DFT results

Task: estimate the ωB97X-D3(BJ) result for gaseous SnH3Cl⁺ (doublet, cation of: chlorotrihydridotin).
Answer: distance from the Sn centre to the nearest ligand H atom 1.672 Å, longest Sn–H distance from the central atom to a ligand 1.834 Å, Sn–Cl distance 2.353 Å, θ_min(Cl–Sn–H) 60 °, max. bond angle Cl-Sn-H 111 ° and minimum bond angle θ(H–Sn–H) 111 °

Q: What does ωB97X-D3(BJ) give for gaseous SnH3(OH) (name: trihydrido(hydroxo)tin)?
A: The distance from the Sn centre to the nearest ligand H atom is 1.693 Å, the longest Sn–H distance from the central atom to a ligand is 1.704 Å, the Sn–O distance is 1.969 Å, the minimum bond angle θ(H–Sn–H) is 111 °, the largest H–Sn–H bond angle is 113 ° and the θ_min(H–Sn–O) is 103 °.

Task: estimate the ωB97X-D3(BJ) result for gaseous SnH3(OSiMe3)⁻ (doublet, anion of: trihydrido(trimethylsiloxo)tin).
Answer: distance from the Sn centre to the nearest ligand H atom 1.751 Å, longest Sn–H distance from the central atom to a ligand 1.850 Å, Sn–O distance 2.193 Å, minimum bond angle θ(H–Sn–H) 97 °, largest H–Sn–H bond angle 104 ° and θ_min(H–Sn–O) 92 °

Task: estimate the ωB97X-D3(BJ) result for gaseous SnH2(thf) (name: dihydrido(tetrahydrofuran)tin).
Answer: distance from the Sn centre to the nearest ligand H atom 1.769 Å, longest Sn–H distance from the central atom to a ligand 1.779 Å, Sn–O distance 2.335 Å, H-Sn-H bond angle 92 °, θ_min(H–Sn–O) 84 ° and max. bond angle H-Sn-O 85 °